Q: What does LDA give for carbon-site germanium (site 1 of 8) in NbSi3C4 in #6 (1 in 16) (remark: doubtful: it includes the strain energy of another functional's geometry)?
A: The substitution energy is 2.9 eV.

Q: What does PBEsol give for Sr4Sn2Bi5 in #2?
A: The density of states within about 0.4 eV of the Fermi level is 0.459 states/eV per atom.